First-principles data

TASK run on ordered In0.25Ga0.25Al0.5Sb in Cm finished: mean electron mass = 0.08 electron masses
WC run on ordered SrSe0.25Te0.75 in Cmmm (remark: doubtful) finished: mean electron mass = 0.33 electron masses
MS-PBEl run on AlGaSe3 in R3c finished: mean electron mass = 0.07 electron masses
hybrid DFT (HSE06) run on CsRbNa2Zr2O6 in Amm2 finished: mean electron mass = 0.51 electron masses
DFT (PBEsol) run on Cs2TiSe3 in Cmcm (remark: doubtful) finished: mean electron mass = 0.60 electron masses
DFT (r2SCAN) run on B5N3P2 in Imm2 finished: mean electron mass = 0.40 electron masses
DFT (PBEsol) run on TiCaK2S4 in P2/m finished: mean electron mass = 0.63 electron masses
DFT (PBEsol) run on CdZrN2 in R-3m finished: mean electron mass = 0.84 electron masses
DFT-LDA run on Ba4N2FCl in R-3m finished: mean electron mass = 0.57 electron masses
hybrid DFT (HSE06) run on Sr2BaAs2 in P-3m1 finished: mean electron mass = 0.63 electron masses
DFT-LDA run on TaLi2NaSSe3 in Cm finished: mean electron mass = 1.46 electron masses
DFT-LDA run on half-Heusler IrTaGe finished: mean electron mass = 0.27 electron masses
rMGGAC run on AuBa2N in R3m finished: mean electron mass = 0.39 electron masses
DFT (r2SCAN) run on ordered K0.25Rb0.75BrF in Amm2 finished: mean electron mass = 1.26 electron masses
HSE06+D3(BJ) run on Ga2AlP3Ge3S3 in P31m finished: mean electron mass = 0.40 electron masses
r²SCAN+D4 run on AuSr2LiO4 in P4/mmm finished: mean electron mass = 1.02 electron masses
r²SCAN+D3(BJ) run on Mg2YSbO6 in R3 finished: mean electron mass = 0.46 electron masses
r²SCAN+D3(BJ) run on Hf2Sn2Se3S5 in Cm finished: mean electron mass = 0.53 electron masses
DFT (r2SCAN) run on Ba3SrCl8 in Pm-3m finished: mean electron mass = 0.66 electron masses
DFT (PBEsol) run on La2MgSiO6 in I4/m finished: mean electron mass = 0.57 electron masses
vdW-DF-cx run on RbBrF2 in R-3m finished: mean electron mass = 1.10 electron masses
optB88-vdW run on BiSrBaI in R3m finished: mean electron mass = 0.17 electron masses
LDA+U run on Hf2PbSiO8 in Cmm2 finished: mean electron mass = 0.38 electron masses
DFT-LDA run on ZnCd5S4Se2 in Cm finished: mean electron mass = 0.08 electron masses
DFT (r2SCAN) run on AlIn5P4As2 in P3m1 (remark: doubtful) finished: mean electron mass = 0.23 electron masses
DFT (PBEsol) run on SnCa6Se2S6 in Fm-3m finished: mean electron mass = 0.34 electron masses
DFT (PBEsol) run on ordered BaHf0.5Zr0.5SiO5 in P-1 finished: mean electron mass = 1.02 electron masses
TASK run on HgCaF4 in P4/mmm, superlattice with 1/1 periodicity finished: mean electron mass = 0.66 electron masses
mTASK run on In2Ga3As5 in Imm2 finished: mean electron mass = 0.05 electron masses
hybrid DFT (HSE06) run on ScCaLiF6 in P-6 (remark: doubtful) finished: mean electron mass = 4.08 electron masses
DFT (r2SCAN) run on Ge2BiSbSe5 in Cm (remark: doubtful: the gap is so narrow that the bands may be inverted) finished: mean electron mass = 0.14 electron masses
r²SCAN-L run on AuYSrSe3 in Cmcm finished: mean electron mass = 0.24 electron masses